Formula, Symmetry, Theory, Number of 5d electrons per lanthanum atom in filled states, Mean energy of the filled lanthanum 5d states measured from the Fermi level [eV], Number of 4f electrons per lanthanum atom in filled states, Mean energy of the filled lanthanum 4f states measured from the Fermi level [eV], Number of 4d electrons per palladium atom in filled states, Mean energy of the filled palladium 4d states measured from the Fermi level [eV]
La3Pd4Si2, C2/m, DFT (r2SCAN), 2.0, -2.34, 0.2, -1.87, 9.3, -3.31